Computed values

When hexagonal CoSe [P63/mmc] is calculated with GGA-PBEsol, the ΔHf is -0.21 eV per atom. In the lab, it shows a formation enthalpy of -14.6 kcal/mol (298 K). We ran r2SCAN+U on orthorhombic Al2VBO6 [Pnma] and found that its ΔHf is -3.01 eV per atom.